First-principles data

MgCdZn$_{4}$O$_{6}$ [No. 156], [1$\bar{1}$00] axis strained uniaxially by +1%
functional: MACE-MPA-0 (machine-learned potential)
energy relative to the unstrained cell: 0.404 meV/atom
uniaxial stress, positive in tension: 0.994 GPa

SnSi3C2Ge2 [Pmm2], +2% biaxial strain in the (001) plane
functional: r2SCAN
lattice constant a: 3.203 Å
lattice constant b: 7.978 Å
lattice constant c: 5.322 Å
density: 4.545 g/cm³
mean distance to the nearest neighbour: 2.095 Å
shortest distance from Ge to its first shell of neighbours: 2.389 Å